Calculated properties

BaPbFeNbO6 [#216] | MGGAC | largest spin moment on one atom 4.208 μB
titanium vanadium gallium sulfide Ti2V2GaS8 [#44], (1 1 0) slab, thickness t = 14.5 Å | HSE06 | largest spin moment on one atom 2.134 μB
NaGdSe2 [R-3m], (11-20) surface, 4.1 Å film | r²SCAN | largest spin moment on one atom 7.032 μB
francium manganese fluoride FrMnF3 [#221] | r²SCAN | largest spin moment on one atom 4.471 μB
VNbO4 [Cmm2], (100) surface, 6.6 Å film | GAM | largest spin moment on one atom 1.557 μB
CsNiBr3 [P63/mmc], (11-20) surface, 7.4 Å film | HSE06 | largest spin moment on one atom 1.650 μB
copper(II) tantalate [#44], (1 0 0) slab, thickness t = 8.5 Å | r²SCAN | largest spin moment on one atom 0.636 μB
cesium iron fluoride Cs2FeF4 [#139] | PBEsol | largest spin moment on one atom 3.443 μB
yttrium zinc manganese oxide Y2ZnMnO6 [#12] | optB86b-vdW | largest spin moment on one atom 2.670 μB
zinc vanadium oxide Zn2VO4 [#74] | optB88-vdW+U | largest spin moment on one atom 1.012 μB
SrNi2As2O8 [#148] | PBEsol | largest spin moment on one atom 1.563 μB
cesium vanadium fluoride Cs2VF4 [#139] | r2SCAN+rVV10 (remark: not the ground state) | largest spin moment on one atom 2.408 μB